According to r2SCAN+rVV10, a tantalum-for-tungsten substitution (Ta_W) in WMoSe₃Te [P3m1] (on 1 of 4 sublattice sites) (remark: doubtful: the moment doesn't fit the electron count, so bands are partly filled on this k-mesh) has a calculated largest E_g near the Fermi energy of 0.277 eV and a calculated HOMO-LUMO gap of 0.000 eV.
According to DFT (PBE), HfNb₂VC₄(112̄0) surface [R3m] (6.3-Å-thick slab) has an E_vac − E_F of 3.83 eV.
According to HSE06@PBE, MgZnSe₂(112̄0) surface [P3m1] (6.2-Å-thick slab) has an ionization potential (IP) of 6.57 eV.
According to DFT (PBEsol), Be₃Te₂S [Cc] has an average distance between S and its 4 nearest neighbours of 2.133 Å and an average distance between Te and its 4 nearest neighbours of 2.422 Å.
According to PET-MAD-S 1.6 (machine-learned potential), a zinc-for-aluminum substitution (Zn_Al) in full-Heusler TiRu₂Al (on 1 of 8 sublattice sites) has a substitution energy E_sub of 1.79 eV.
According to SevenNet-0 (machine-learned potential), a neutral oxygen vacancy (V_O) (site 1 of 4) in LaYNb₂O₈ [C2] (vs. pure elements, 24 atoms/cell) has an energy of formation of 5.99 eV.
According to HSE06 hybrid DFT, the (100) surface of HfO2 [P42/nmc] (10.8 Å film) (remark: doubtful: the cells may differ in a second way, such as a distortion that only some of them made, so their differences needn't come from the stated change) has an ionization potential (IP) of 6.98 eV.
At the vdW-DF-C09 level, a (100) film of TiIrO4 (about 10 Å thick ({110} on the underlying tetragonal axes), with S for the outermost O) shows a density of electronic states g(E) within roughly 0.2 eV on either side of the Fermi level of 0.611 states/eV per atom.
At the MEAM (force field) level, SiC₃ [P4̄m2] shows a volume per atom of 7.0 A^3/atom.
According to PBE+D3(BJ), Hf₂SSeTe₂ [Cm] has a unit cell dimension a of 26.34 Å, a unit-cell edge length b of 3.759 Å and a cell parameter along the c axis of 6.519 Å.
According to SevenNet-l3i5 (machine-learned potential), a manganese-for-titanium substitution (Mn_Ti) in rock-salt TiN [Fm3̄m] (on 1 of 16 sublattice sites) has a substitution energy E_sub of 3.26 eV.
At the vdW-DF-cx level, a two-dimensional (2D) nanosheet of MnNi₂Cl₆ [C2/m] (layer count 1) shows an ionization potential (IP) of 6.21 eV.
According to WC, HgSnCO(112̄0) surface [R3m] (7.2-Å-thick slab) has an electron affinity (EA) of 4.32 eV.
At the DFT (PBEsol) level, GaAlO₃(112̄0) surface [R3c] (4.9-Å-thick slab) shows an ionization potential (IP) of 6.84 eV.
At the RPBE level, 6R-CaSi₂(112̄0) surface [R3̄m] (7.7-Å-thick slab) shows a density of electronic states g(E) within roughly 0.2 eV on either side of the Fermi level of 0.303 states/eV per atom.
According to HSE06 hybrid DFT, a sheet of TiBr3 [R-3] (1 layer) has a maximum local spin moment of 0.860 Bohr magnetons.